RuCo3Si8 (R-3m) by GFN1-xTB (tight binding) -> volume 14.4 Å³ per atom
manganese tungstate (P2/c), spins ferromagnetic by DFT-LDA -> net magnetic moment 0.83 μB per atom
Na8IrPtO8 (P4/m), +1.2% uniaxial strain along [110] by DFT (PBEsol) -> volume 13.3 Å³ per atom
NiRu (P4/mmm) by PET-OMat-S (machine-learned potential) -> volume 12.3 Å³ per atom
MgO6Sn2Zn (R3), +2% biaxial strain in the (11-20) plane by SevenNet-0 (machine-learned potential) -> volume 12.1 Å³ per atom
Ti3TaAl8 (Imm2), +1% biaxial strain in the (010) plane by PET-OMat-S (machine-learned potential) -> energy relative to the unstrained cell 1.841 meV/atom, mean in-plane stress, positive in tension 1.835 GPa
GaIn3Sb4 (P-43m) by DFT (PBE) (remark: doubtful) -> shear modulus (Hill average) 17.70 GPa, Young's modulus (Hill average) 46.07 GPa, elastic constant C11 55.57 GPa, elastic constant C12 30.19 GPa, elastic constant C44 22.12 GPa, Poisson's ratio (Hill average) 0.301
Hf3N7TiZr3 (I4mm) by DFT (PBE) -> lattice constant a 3.207 Å, lattice constant c 31.66 Å, density 9.744 g/cm³, mean distance to the nearest neighbour 2.227 Å, shortest distance from Zr to its first shell of neighbours 2.175 Å, longest distance from Zr to its first shell of neighbours 2.343 Å
Cs2SnI6 (Fm-3m), +0.75% biaxial strain in the (001) plane by DFT (PBEsol) -> energy relative to the unstrained cell 0.149 meV/atom, mean in-plane stress, positive in tension 0.086 GPa
L10 GaTi, -2.4% biaxial strain in the (001) plane by DFT (PBE) -> calculated band gap 0.00 eV
Co (Fm-3m) by MACE-MPA-0 (machine-learned potential) -> bulk modulus 206 GPa [experimental value: bulk modulus = 187 GPa (fcc)]
NbS2Se2Ta (P-6m2) by DFT (PBEsol) (remark: doubtful: it includes the strain energy of another functional's geometry) -> formation energy -0.99 eV per atom